Formula, Symmetry, System, Theory, Remark, Conduction-band effective mass [m0], expt.
Al3 As2 Ga1 P2, No. 6, "+2.4% uniaxial strain along [001], other dimensions held", GLLB-SC, doubtful, 0.27, -
Mg2 O5 Zn3, No. 119, -, PBEsol, doubtful: the differences between the cells may be largely numerical noise or rounding, 0.24, -
O8 Si3 Ti1, No. 71, -, LDA, -, 1.45, -
Li2GeTeO6, R3, on the lattice of Li2ZrTeO6, PBE, -, 0.56, -
Ca1 O7 Sr2 Ti2, No. 107, -, PBE+U, -, 0.69, -
Ba3 In2 O3 S3, No. 44, -, r2SCAN, -, 0.42, -
YLuAl2O6, P-3m1, +2% biaxial strain in the (10-10) plane, PBEsol, -, 0.37, -
TiO2, P3121, "+1% uniaxial strain along [11-20], other dimensions held", r2SCAN, -, 1.20, "unstrained TiO2 (anatase, I41/amd): electron mass = 1 m_e (approximate)"
Al1 Ga3 P4, No. 156, -, PBEsol, -, 0.29, -
Al3 Ga3 In1 P7, No. 8, -, PBEsol, doubtful, 0.36, -
Pb5S3Te2, R-3m, -0.8% biaxial strain in the (0001) plane, PBEsol, doubtful: the gap is so narrow that the bands may be inverted, 0.12, -
Ag2 S4 Sr1 Zr1, No. 35, -, PBE, -, 0.57, -